rVV10 gives TiSn2Se6 (R-3) an elastic constant C33 of 38.58 GPa, an elastic constant C44 of 4.69 GPa and a Hill-averaged Poisson ratio of 0.360. PBEsol gives V₃HfSi₂C₆ (P3m1, trigonal) an elastic constant C33 of 331.8 GPa, an elastic constant C44 of 23.37 GPa, a Hill-averaged Poisson ratio of 0.372, an isotropic aggregate V_P of 7.073 km s⁻¹, an aggregate shear-wave velocity V_S of 3.193 km s⁻¹ and an elastic Debye temperature θ_D of 473.8 K. PBEsol gives Ir₂YGeP (I4mm, tetragonal) an elastic constant C33 of 297.7 GPa, an elastic constant C44 of 72.13 GPa, a Drude plasma energy ħω_p averaged over directions of 4.332 eV, an ω_p (basal plane) of 3.670 eV, a c-axis Drude plasma frequency of 5.419 eV and a ρ_0λ averaged over transport directions of 16.20 10⁻¹⁶ Ω m². HSE06 predicts that CaZr2Ir2 (I4/mmm) has an elastic constant C33 of 198.7 GPa, an elastic constant C44 of 30.62 GPa, a Hill-averaged Poisson ratio of 0.381, an isotropic aggregate V_P of 4.340 km s⁻¹, an aggregate shear-wave velocity V_S of 1.905 km s⁻¹ and an elastic Debye temperature θ_D of 227.4 K. PBEsol gives RhIrV (P6₃/mmc, hexagonal) an elastic constant C33 of 545.6 GPa, an elastic constant C44 of 105.5 GPa, a Hill-averaged Poisson ratio of 0.308, an isotropic aggregate V_P of 5.799 km s⁻¹, an aggregate shear-wave velocity V_S of 3.055 km s⁻¹ and an elastic Debye temperature θ_D of 427.3 K. AM05 predicts that GaAgMg₂Te₄ (I4̄2m, tetragonal) has an elastic constant C33 of 49.51 GPa, an elastic constant C44 of 17.73 GPa, a Hill-averaged Poisson ratio of 0.347, an isotropic aggregate V_P of 3.448 km s⁻¹, an aggregate shear-wave velocity V_S of 1.670 km s⁻¹ and an elastic Debye temperature θ_D of 175.7 K. r2SCAN predicts that In₃Ba₂Ge (R3̄m, rhombohedral) has an elastic constant C33 of 61.88 GPa, an elastic constant C44 of 26.97 GPa, a Hill-averaged Poisson ratio of 0.231, an isotropic aggregate V_P of 3.366 km s⁻¹, an aggregate shear-wave velocity V_S of 1.990 km s⁻¹ and an elastic Debye temperature θ_D of 212.4 K. PBEsol gives TlK₄F₅ (I4, tetragonal) an elastic constant C33 of 68.06 GPa, an elastic constant C44 of 12.66 GPa, a Hill-averaged Poisson ratio of 0.288, an isotropic aggregate V_P of 3.795 km s⁻¹, an aggregate shear-wave velocity V_S of 2.070 km s⁻¹ and an elastic Debye temperature θ_D of 256.6 K. HSE06 gives AlCo₂Ge₂ (P3̄m1, trigonal) an elastic constant C33 of 405.0 GPa, an elastic constant C44 of 57.02 GPa, a Hill-averaged Poisson ratio of 0.297, an isotropic aggregate V_P of 5.849 km s⁻¹, an aggregate shear-wave velocity V_S of 3.141 km s⁻¹ and an elastic Debye temperature θ_D of 444.0 K. r2SCAN+D3(BJ) predicts that Zr2NbTe2 (I4/mmm) has an elastic constant C33 of 55.18 GPa, an elastic constant C44 of 23.88 GPa and a Hill-averaged Poisson ratio of 0.227. rVV10 gives Pt₃S₂Se₂Te₂ (P3m1, trigonal) an elastic constant C33 of 44.98 GPa, an elastic constant C44 of 25.60 GPa and a Hill-averaged Poisson ratio of 0.277. rVV10 predicts that Pb₂Sb₂STe₄ (R3m, rhombohedral) has an elastic constant C33 of 42.75 GPa, an elastic constant C44 of 4.42 GPa, a Hill-averaged Poisson ratio of 0.375 and a direction-averaged hole mass m_h (harmonic mean) of 0.294 mₑ. PBEsol gives MgBa₂F₆ (I4/mmm, tetragonal) an elastic constant C33 of 85.65 GPa, an elastic constant C44 of 34.73 GPa, a Hill-averaged Poisson ratio of 0.276, an isotropic aggregate V_P of 4.604 km s⁻¹, an aggregate shear-wave velocity V_S of 2.559 km s⁻¹ and an elastic Debye temperature θ_D of 347.1 K. HSE06 predicts that TlMgAlCl6 (P312) has an elastic constant C33 of 23.06 GPa, an elastic constant C44 of 6.71 GPa, a Hill-averaged Poisson ratio of 0.308, an isotropic aggregate V_P of 3.282 km s⁻¹, an aggregate shear-wave velocity V_S of 1.730 km s⁻¹ and an elastic Debye temperature θ_D of 189.7 K. PBEsol gives AlRu₃Ta₂ (P4/mmm, tetragonal) an elastic constant C33 of 383.1 GPa, an elastic constant C44 of 106.3 GPa, a Drude plasma energy ħω_p averaged over directions of 3.990 eV, an ω_p (basal plane) of 4.777 eV, a c-axis Drude plasma frequency of 1.458 eV and a ρ_0λ averaged over transport directions of 12.19 10⁻¹⁶ Ω m². LDA predicts that NaKTeBr₆ (P312, trigonal) has an elastic constant C33 of 23.08 GPa, an elastic constant C44 of 5.53 GPa, a Hill-averaged Poisson ratio of 0.432, an isotropic aggregate V_P of 2.375 km s⁻¹, an aggregate shear-wave velocity V_S of 0.823 km s⁻¹ and an elastic Debye temperature θ_D of 87.55 K.